Computed values

At the PET-MAD-S 1.6 (machine-learned potential) level, NiPdAg2O4 [P2/m] (+1% biaxial strain parallel to (001)) shows a lowest optical phonon frequency at Γ (imaginary shown as negative) of -94.05 cm^-1. At the MACE-MPA-0 (machine-learned potential) level, NbRuFe4 [F-43m] shows a polycrystalline longitudinal sound velocity of 5.268 km/s, a v_t (polycrystal) of 2.831 km/s and a θ_D from the mean sound velocity of 401.2 K. At the DFT-HSE06 level, Ba6Na2CdIn3 [Immm] (remark: doubtful: it includes the strain energy of another functional's geometry) shows a heat of formation of -0.29 eV atom⁻¹. According to DFT-r2SCAN, WRhCu2 [P4/mmm] has a V/N of 13.3 A^3/atom.